DFT results

At the LDA level, GaPt2Fe in #123 shows an E_f of -0.34 eV atom⁻¹. At the r2SCAN+D3(BJ) level, C8H10INO in #2 shows an average electron effective mass of 3.08 m_0. According to r2SCAN, Y2ZnSnO6 in C2/m (at 7.5 GPa) has an optical transition energy (median) of 9.278 eV. According to r2SCAN+D3(BJ), MoWAs2Br2 in #156 ((0001) biaxial strain, ε = +2%) has a unit cell dimension a of 3.345 Å, a c-axis length of 13.05 Å, a crystal density of 7.739 g/cm^3, a mean NN distance of 2.576 Å, a shortest bond length from Mo to its first coordination sphere of 2.567 Å and a maximum first-shell bond length around molybdenum of 2.595 Å. At the r2SCAN+rVV10 level, CuRuMo in #107 shows a theoretical bandgap of 0.00 eV. According to HSE06, NbTiSe2Te2 in #156 (with the lattice vectors of HfNbSe2Te2) has a density of states within about 0.2 eV of the Fermi energy of 0.492 states/eV per atom. According to LDA, Li6PO5I in #216 has a bulk modulus K of 68 GPa. At the SevenNet-0 (machine-learned potential) level, Ga2CuPSe2 in #119 shows a second-order elastic constant C44 of 29.99 GPa, a polycrystalline Poisson's ratio ν (Hill average) of 0.345, a longitudinal wave velocity of the polycrystalline aggregate of 4.437 km/s, an isotropic aggregate V_S of 2.156 km/s and an elastic Debye temperature θ_D of 257.7 K.